First-principles data

When a (100) slab of Cd2Zn3S2Se3 (No. 44) (6.0 Å film) is calculated with LDA (remark: doubtful: it includes the strain energy of another functional's geometry), the surface energy γ is 0.53 J m⁻².
We ran MACE-MPA-0 (machine-learned potential) on a (100) slab of AlZrTaO6 (No. 102) (7.0 Å film) and found that its surface energy γ is 1.01 J m⁻².
When the (100) surface of La5PAs4 (Immm) (4.3 Å film) is calculated with PBEsol, the surface energy γ is 1.03 J m⁻².
When a (10-10) slab of CoAgAl2 (No. 164) (9.8 Å film) is calculated with PET-OMat-S (machine-learned potential), the surface energy γ is 0.84 J m⁻².